Computed values

At the DFT-r2SCAN level, chalcopyrite zinc tin arsenide (-0.5% biaxial strain in the (001) plane) (remark: without LO-TO splitting) shows a maximum zone-center phonon frequency (no LO-TO splitting) of 239 1/cm.
According to DFT-r2SCAN, Mo2RuNi in I4/mmm has a ΔEf of 0.0 eV per atom.
At the DFT-PBEsol level, MoGe in Cmcm shows a resistivity ρ at 300 K of 26 uOhm cm.
At the SCAN+rVV10 level, KCdSbBr3Cl3 in P1 shows a CBM effective mass of 0.99 m_e.
At the DFT-PBEsol level, V6WSn in Pm-3 shows a DOS within ~0.2 eV of EF of 0.838 states/eV per atom, a GH of 84.86 GPa, a Young's modulus (Voigt–Reuss–Hill average) of 222.7 GPa, a stiffness matrix element C11 of 327.1 GPa, a stiffness matrix element C12 of 132.9 GPa and a stiffness matrix element C44 of 77.57 GPa.
At the r2SCAN+D3(BJ) level, sulfur (S) in C2221 (-1.5% biaxial strain in the (001) plane) shows an E(ε) − E(0) of 1.040 meV atom⁻¹ and a mean in-plane stress σ∥ (positive = tensile) of -0.366 GPa.
According to v2-sregTM, ordered BaSi0.5Ge0.5 in Amm2 has a DOS within ~0.2 eV of EF of 0.328 states/eV per atom.
According to DFT-PBEsol, Ba3Zn3AsP2H3 in R3 has an average volume per atom of 19 Å3/atom.
At the DFT-HSE06 level, Mg5ZnO6 in P-6m2 shows a ΔEf of -2.6 eV per atom.
According to r2SCAN-L, Ta3Pt in Pm-3n has a ΔEf of -0.4 eV per atom.
At the DFT-HSE06 level, Rb2PtF4Cl2 in I4/mmm (on the lattice of Cs2PtF4Cl2) shows a calculated minimum direct energy gap of 3.618 eV.
According to DFT-PBEsol, CuZnSn2O6 in R3 has a ΔEf of -1.3 eV per atom.